| crystal | space group | case | method | remark | result |
|---|---|---|---|---|---|
| Fe2Pt3Ni | P4/mmm | (110) surface, 3.8 Å film | r2SCAN | - | average distance from each atom to its closest neighbor 2.546 Å; film thickness measured between the outermost atomic centers 2.004 Å; closest atom–atom distance 2.344 Å |
| Ta₃PbS₆ | P6₃/mcm | substitutional Sb impurity at the Ta site (site 1 of 2), 1 in 12 | MACE-MPA-0 (machine-learned potential) | - | energy of substitution 4.47 eV |
| Ag₁₄GaSn | Amm2 | - | rMS-RPBEl | - | electronic DOS in a window of about ±0.4 eV centered on the Fermi energy 0.281 states/eV per atom |
| La₂SnO | P4/nmm | (100) facet, 9.4 Å film | PBEsol | - | electronic DOS in a window of about ±0.2 eV centered on the Fermi energy 0.432 states/eV per atom |
| CaMg₂Cu₄ | - | thin (100)-oriented layer, about 8 Å thick (on the ordered crystal's own axes), with Ni for the outermost Cu | PBEsol | doubtful | electronic DOS in a window of about ±0.2 eV centered on the Fermi energy 0.716 states/eV per atom |
| Nb₂WSi₃Ge₃ | C2 | - | r2SCAN+SOC | - | electronic DOS in a window of about ±0.4 eV centered on the Fermi energy 0.295 states/eV per atom; E_mix (ref. Nb₂WSi₆ and Nb₂WGe₆, both C222) 27.82 meV/atom |
| AgGaSe₂O₈ | C2/m | - | DD-RSH-CAM | - | theoretical band gap 5.14 eV |
| Ba₂Cu₂SSe₂ | C2/m | substitutional Pb impurity at the Cu site, 1 in 8 | r2SCAN+rVV10 | - | M_tot per cell 1 Bohr magnetons; maximum local spin moment 0.158 Bohr magnetons |
| ordered Zr₀.₅Ti₀.₅As | P3̄m1 | (112̄0) facet, 5.5 Å film | LDA | - | work function 4.33 eV |
| In4GaAl3P8 | Pm | Ge substituting for Al (site 3 of 3), 1 in 6 | r2SCAN+D3(BJ)-ATM | doubtful: the moment doesn't fit the electron count, so bands are partly filled on this k-mesh | M_tot per cell 0.556 Bohr magnetons; maximum local spin moment 0.097 Bohr magnetons |
| AgAl | C2/m | neutral Al vacancy (next to 4 Ag and 8 Al), 24-atom cell | HSE06 | - | electronic DOS in a window of about ±0.4 eV centered on the Fermi energy 0.258 states/eV per atom |
| CdRhF₆ | R3̄ | - | PBEsol+DMFT | - | largest paramagnetic-state d-shell local moment at long times 0.916 Bohr magnetons; maximum short-time (τ = 0) d-shell moment 1.347 Bohr magnetons |